Calculated properties

r2SCAN+rVV10 gives amorphous Al63Ti25La12 oxide (remark: a learned potential made the glass) a ρ of 3.882 g/cm³, a modulus of elasticity of 133.685 GPa, an average coordination number of the cations of 5.189, a mean bond distance of 1.971 Å and a formation energy E_f of -3.327 eV per atom.

r2SCAN+rVV10 predicts that amorphous Al71Ti29 oxide (remark: a learned potential made the glass) has a ρ of 3.46 g/cm³.

r2SCAN+rVV10 gives melt-quenched amorphous Ta₂O₅-doped ZrO₂ (10.5 mol% Ta₂O₅) (remark: a learned potential made the glass) a ρ of 6.18 g/cm³.

r2SCAN+rVV10 gives melt-quenched amorphous La₂O₃-Ta₂O₅-ZrO₂-TeO₂ (28.2 mol% Ta₂O₅, 9.1 mol% ZrO₂ and 9.1 mol% TeO₂, balance La₂O₃) (remark: a learned potential made the glass) a ρ of 6.82 g/cm³.

r2SCAN+rVV10 predicts that melt-quenched amorphous SiO₂-Al₂O₃-K₂O (16.9 mol% Al₂O₃ and 13 mol% K₂O, balance SiO₂) (remark: a learned potential made the glass) has a ρ of 2.298 g/cm³, a modulus of elasticity of 52.734 GPa, an average coordination number of the cations of 4.679, a mean bond distance of 2.070 Å and a formation energy E_f of -2.973 eV per atom.

r2SCAN meta-GGA gives amorphous Co60Fe19B16Si5 (remark: a learned potential made the glass) a ρ of 7.97 g/cm³.

r2SCAN+rVV10 gives amorphous Si46Ag13Ge10Te31 (remark: a learned potential made the glass) a ρ of 4.870 g/cm³, a modulus of elasticity of 52.701 GPa, a mean coordination number (MCN) of 3.930, a mean bond distance of 2.578 Å and a formation energy E_f of 0.148 eV per atom.

a learned potential predicts that melt-quenched amorphous SiO₂-Al₂O₃ (29 mol% Al₂O₃, balance SiO₂) has a ρ of 2.427 g/cm³, a number of atoms per unit volume of 72.440 atoms/nm³ and an average coordination number of the cations of 4.113.

r2SCAN+rVV10 gives melt-quenched amorphous Ge₃₁Te₂₄Sb₂₃Se₂₂ (remark: a learned potential made the glass) a ρ of 5.401 g/cm³, a modulus of elasticity of 25.583 GPa, a mean coordination number (MCN) of 2.910, a mean bond distance of 2.666 Å and a formation energy E_f of -0.009 eV per atom.

r2SCAN+rVV10 gives melt-quenched amorphous La₀.₅₆Y₀.₄₄O₀.₉₈N₀.₃₅ (remark: a learned potential made the glass) a ρ of 5.672 g/cm³, a modulus of elasticity of 80.144 GPa, an average coordination number of the cations of 5.611, a mean bond distance of 2.389 Å and a formation energy E_f of -3.052 eV per atom.

r2SCAN+rVV10 predicts that melt-quenched amorphous TiO₂-SiO₂ (33 mol% SiO₂, balance TiO₂) (remark: a learned potential made the glass) has a ρ of 3.297 g/cm³, a modulus of elasticity of 86.689 GPa, an average coordination number of the cations of 4.850, a mean bond distance of 1.828 Å and a formation energy E_f of -3.157 eV per atom.

a learned potential gives melt-quenched amorphous SiO₂-MgO-La₂O₃ (19.6 mol% MgO and 8.7 mol% La₂O₃, balance SiO₂) a ρ of 3.096 g/cm³, a number of atoms per unit volume of 70.010 atoms/nm³ and an average coordination number of the cations of 4.585.